Calculated properties

CaLa2Te3 [P-3m1]
functional: GGA-PBEsol
D(E) averaged from about 0.2 eV below to about 0.2 eV above EF: 0.492 states/eV per atom
Voigt–Reuss–Hill shear modulus: 24.82 GPa
Young's modulus E in the Hill approximation: 64.22 GPa
c11: 82.70 GPa
c12: 28.35 GPa
c13: 43.64 GPa

orthorhombic Zr5C4N [Immm], (010) face, d_slab = 9.3 Å
functional: GGA-PBEsol
D(E) averaged from about 0.2 eV below to about 0.2 eV above EF: 0.241 states/eV per atom

orthorhombic Ti5VGa6 [Immm], (001) face, d_slab = 17.5 Å
functional: BEEF-vdW
D(E) averaged from about 0.2 eV below to about 0.2 eV above EF: 0.755 states/eV per atom

trigonal TiNb3C2P2 [P3m1], (11-20) face, d_slab = 4.9 Å
functional: r²SCAN
D(E) averaged from about 0.2 eV below to about 0.2 eV above EF: 0.458 states/eV per atom

HfZr2 [P6/mmm], (10-11) surface, 10.0 Å film
functional: r2SCAN+SOC
D(E) averaged from about 0.2 eV below to about 0.2 eV above EF: 1.287 states/eV per atom

trigonal HgBi2 [P-3m1], (10-10) face, d_slab = 15.6 Å
functional: GGA-PBEsol
D(E) averaged from about 0.2 eV below to about 0.2 eV above EF: 0.442 states/eV per atom

MgZrZn2 [P4/mmm], (110) surface, 6.5 Å film
functional: r²SCAN
D(E) averaged from about 0.2 eV below to about 0.2 eV above EF: 0.718 states/eV per atom

tetragonal Nb3Ru4Cu [I4/mmm], (100) face, d_slab = 4.4 Å
functional: r2SCAN+rVV10+SOC
remark: doubtful
D(E) averaged from about 0.2 eV below to about 0.2 eV above EF: 0.688 states/eV per atom

CaZnPb, (10-10) film, about 12 Å thick, with Ga for the outermost Zn
functional: HSE06
D(E) averaged from about 0.2 eV below to about 0.2 eV above EF: 0.444 states/eV per atom

Au3In5Sn, (010) slab, around 14 Å thick, {110} surface in the parent cubic setting, substitutional Al on the outermost In sites
functional: GGA-PBEsol
D(E) averaged from about 0.2 eV below to about 0.2 eV above EF: 0.402 states/eV per atom

tetragonal MgNb2Ir3 [P4/mmm], (101) face, d_slab = 11.3 Å
functional: r2SCAN+SOC
D(E) averaged from about 0.2 eV below to about 0.2 eV above EF: 0.599 states/eV per atom

tetragonal ordered MgIn0.75Ga0.25 [P4/mmm], (110) face, d_slab = 4.5 Å
functional: LDA
remark: doubtful
D(E) averaged from about 0.2 eV below to about 0.2 eV above EF: 0.376 states/eV per atom

Ta5Pt [Cmmm]
functional: HSE06
D(E) averaged from about 0.2 eV below to about 0.2 eV above EF: 0.601 states/eV per atom

trigonal Co3AuSn2 [P-3m1], (10-10) face, d_slab = 11.2 Å
functional: r2SCAN+rVV10
D(E) averaged from about 0.2 eV below to about 0.2 eV above EF: 0.575 states/eV per atom
degree of spin polarisation around EF: -32.39 %
maximum local spin moment: 1.973 Bohr magnetons

Nb8V2Mo, (100) slab, slab thickness of about 8 Å, indexed in the ordered cell, V atoms nearest the surface replaced with W
functional: r²SCAN
remark: doubtful
D(E) averaged from about 0.2 eV below to about 0.2 eV above EF: 0.949 states/eV per atom

tetragonal La4PdNi [P4/mcc], (101) face, d_slab = 4.7 Å
functional: GGA-PBEsol
D(E) averaged from about 0.2 eV below to about 0.2 eV above EF: 1.419 states/eV per atom

MoRu2Co [P-6m2], (11-20) surface, 4.0 Å film
functional: r2SCAN+rVV10
D(E) averaged from about 0.2 eV below to about 0.2 eV above EF: 0.753 states/eV per atom
degree of spin polarisation around EF: -21.39 %
maximum local spin moment: 2.130 Bohr magnetons

orthorhombic molybdenum diphosphide [Cmc21], (100) face, d_slab = 9.4 Å
functional: GGA-PBEsol
D(E) averaged from about 0.2 eV below to about 0.2 eV above EF: 0.606 states/eV per atom

HfPd2In, (110) slab, ~10 Å thick, outermost In replaced by Mg
functional: mTASK
D(E) averaged from about 0.2 eV below to about 0.2 eV above EF: 0.478 states/eV per atom

orthorhombic Sr2Cu3O5 [Cmmm]
functional: GGA-PBEsol
D(E) averaged from about 0.2 eV below to about 0.2 eV above EF: 0.316 states/eV per atom

cubic MgPdAuZn [F-43m], (110) face, d_slab = 13.3 Å
functional: r²SCAN
D(E) averaged from about 0.2 eV below to about 0.2 eV above EF: 0.382 states/eV per atom

tetragonal TiMn2Ga5 [I4/mmm], (100) face, d_slab = 7.6 Å
functional: vdW-DF-C09
D(E) averaged from about 0.2 eV below to about 0.2 eV above EF: 0.596 states/eV per atom
degree of spin polarisation around EF: -8.73 %
maximum local spin moment: 3.117 Bohr magnetons

hexagonal BaAg2 [P6/mmm]
functional: optB88-vdW
D(E) averaged from about 0.2 eV below to about 0.2 eV above EF: 0.399 states/eV per atom
average vF: 5.866 10⁵ m/s

orthorhombic HfTa3Si2 [Fmm2], (110) face, d_slab = 4.4 Å
functional: r2SCAN+SOC
D(E) averaged from about 0.2 eV below to about 0.2 eV above EF: 0.708 states/eV per atom

monoclinic Pt7Ag4 [C2/m], (100) face, d_slab = 8.9 Å
functional: LDA
D(E) averaged from about 0.2 eV below to about 0.2 eV above EF: 0.938 states/eV per atom

Zr2Si [I4/mmm]
functional: LDA
D(E) averaged from about 0.2 eV below to about 0.2 eV above EF: 0.580 states/eV per atom

tetragonal Zr3Ti2Ag [P4/mmm]
functional: vdW-DF2
D(E) averaged from about 0.2 eV below to about 0.2 eV above EF: 1.241 states/eV per atom

trigonal CaMgCu2P2 [P-3m1], (11-20) face, d_slab = 5.9 Å
functional: LDA
D(E) averaged from about 0.2 eV below to about 0.2 eV above EF: 0.125 states/eV per atom

L12 TaRh3, (111) face, d_slab = 13.3 Å
functional: HISS
D(E) averaged from about 0.2 eV below to about 0.2 eV above EF: 0.535 states/eV per atom

tetragonal CaCoSi [P4/nmm], (100) face, d_slab = 17.4 Å
functional: MS-PBEl
D(E) averaged from about 0.2 eV below to about 0.2 eV above EF: 0.675 states/eV per atom

tetragonal Nb2Sn [I4/mmm], (001) face, d_slab = 18.1 Å
functional: HISS
D(E) averaged from about 0.2 eV below to about 0.2 eV above EF: 0.585 states/eV per atom

ZrTaSn2Se8 [P2/m], sheet, 1 layer
functional: rVV10
D(E) averaged from about 0.2 eV below to about 0.2 eV above EF: 0.241 states/eV per atom